SiO$_{2}$/4H-SiC stack with (0001) and (000-1) interfaces, added C atom (bonded to 2 C at 1.29 to 1.31 Å with an angle of 175°; 2.3 Å into the 4H-SiC from the interface at the C face (000-1) of 4H-SiC) at interstitial C (charge +2; 2.3 Å into the 4H-SiC from the interface at the C face (000-1) of 4H-SiC) in a stack; HSE06 hybrid DFT (remark: one small model of the interface); intrinsic-atomic-orbital (IAO) charge of C (ground state): 0.17 e